{"formula": "O interstitial in amorphous In₂O₃", "case": "Fermi level at the conduction band minimum, against ½O2", "xc": "r²SCAN", "remark": "a learned potential made the glass; not checked against measurements, and a related check on crystals missed", "standard deviation of the defect formation energy across sites (q = 0) [eV]": 0.27, "standard deviation of the defect formation energy across sites (q = -2) [eV]": 0.47}
{"formula": "Co in place of Si at the Σ = 5 (310) symmetric tilt grain boundary (tilt axis [001]) in fluorite CoSi₂", "case": "one antisite atom per 0.89 nm²", "xc": "r²SCAN", "remark": "not checked against measurements; the host has moments that may be an artifact; the fracture surfaces are metastable", "Rice-Wang change in work of separation per antisite atom, with the antisite atom left at its as-cleaved site (negative = embrittling) [eV]": -0.33, "change in the work of separation per area (antisite atom left where the cleavage finds it) [J/m²]": -0.06, "free-surface segregation energy from a substitutional site in bulk CoSi2 (negative if bound) (antisite atom left where the cleavage finds it) [eV]": -1.49}
{"formula": "H interstitial near the interface of coherent Si₀.₅Ge₀.₅ on Si(001)", "case": "1.4 Å into the Si0.5Ge0.5 from interface 1, bonded to 1 Ge + 1 Si at charge +1, bonded to 1 Si at charge -1", "xc": "HISS", "remark": "one site in one model; a metastable level in HSE06; the same calculation in HSE06 missed its lab check", "(0/-1) charge transition level above the VBM of Si₀.₅Ge₀.₅ [eV]": 0.18}
{"formula": "wurtzite gallium mononitride", "sg": "P6₃mc", "case": "vacancy-H pair (Va_N–Hᵢ), net spin 0 μB at charge +2 and 1 μB at charge +1", "xc": "DD-r2SCAN", "remark": "one charge is never the lowest (negative U); one vibration describes it poorly; such values missed their lab check", "Huang–Rhys factor on the q = +2 potential energy surface, starting from the q = +1 structure": 37, "energy of the effective phonon mode at charge +2, 1D configuration coordinate for the +2/+1 transition [meV]": 34, "energy of the effective phonon mode at charge +1, 1D configuration coordinate for the +2/+1 transition [meV]": 42, "PL band width W(0 K) for hole capture by the +1 state [eV]": 0.49}